compound & space group & functional & result \\
\hline
HfWCr4 & F-43m, No. 216 & r2SCAN & Hf 5d PDOS at EF (states/eV/Hf atom) 0.46; W 5d PDOS at EF (states/eV/W atom) 0.59; Cr 3d PDOS at EF (states/eV/Cr atom) 0.86 \\
Ni2AuGa2 & P4/mbm, No. 127 & r2SCAN & Ni 3d PDOS at EF (states/eV/Ni atom) 0.57; Au 5d PDOS at EF (states/eV/Au atom) 0.077; Ga 4s PDOS at EF (states/eV/Ga atom) 0.037; Ga 4p PDOS at EF (states/eV/Ga atom) 0.26 \\
Zr4SnSi & P4/mcc, No. 124 & r2SCAN & Zr 4d PDOS at EF (states/eV/Zr atom) 0.55; Sn 5s PDOS at EF (states/eV/Sn atom) 0.011; Sn 5p PDOS at EF (states/eV/Sn atom) 0.095; Si 3p PDOS at EF (states/eV/Si atom) 0.11 \\
Sc2RhSi & Amm2, No. 38 & r2SCAN & Sc 3d PDOS at EF (states/eV/Sc atom) 0.62; Rh 4d PDOS at EF (states/eV/Rh atom) 0.45; Si 3p PDOS at EF (states/eV/Si atom) 0.56 \\
ScMgZr2N & P4/mmm & r2SCAN & Sc 3d PDOS at EF (states/eV/Sc atom) 0.54; Zr 4d PDOS at EF (states/eV/Zr atom) 0.74; N 2p PDOS at EF (states/eV/N atom) 0.042 \\
Sr4Rh & Cmce, No. 64 & r2SCAN+rVV10 & Sr 4d PDOS at EF (states/eV/Sr atom) 0.63; Rh 4d PDOS at EF (states/eV/Rh atom) 0.13 \\
Li2PaWO6 & P-1 & r2SCAN & Pa 6d PDOS at EF (states/eV/Pa atom) 0.018; Pa 5f PDOS at EF (states/eV/Pa atom) 0.15; W 5d PDOS at EF (states/eV/W atom) 0.27; O 2p PDOS at EF (states/eV/O atom) 0.014 \\
Ru3PdAl4 & Pmmm, No. 47 & r2SCAN & Ru 4d PDOS at EF (states/eV/Ru atom) 0.88; Pd 4d PDOS at EF (states/eV/Pd atom) 0.11; Al 3p PDOS at EF (states/eV/Al atom) 0.13 \\
SrTiRuO6 & P2, No. 3 & r2SCAN & Sr 4d PDOS at EF (states/eV/Sr atom) 0.028; Ti 3d PDOS at EF (states/eV/Ti atom) 0.047; Ru 4d PDOS at EF (states/eV/Ru atom) 0.70; O 2p PDOS at EF (states/eV/O atom) 0.18 \\
Rb3Ag2MgBr9 & P-3m1 & r2SCAN+rVV10 & Ag 4d PDOS at EF (states/eV/Ag atom) 0.42; Br 4p PDOS at EF (states/eV/Br atom) 0.24 \\
SrCaPd5As2 & P4/mmm, No. 123 & r2SCAN & Sr 4d PDOS at EF (states/eV/Sr atom) 0.31; Ca 3d PDOS at EF (states/eV/Ca atom) 0.12; Pd 4d PDOS at EF (states/eV/Pd atom) 0.28; As 4s PDOS at EF (states/eV/As atom) 0.035; As 4p PDOS at EF (states/eV/As atom) 0.47 \\
Hf2AgAu3 & P4mm, No. 99 & r2SCAN & Hf 5d PDOS at EF (states/eV/Hf atom) 0.60; Ag 4d PDOS at EF (states/eV/Ag atom) 0.038; Au 5d PDOS at EF (states/eV/Au atom) 0.057 \\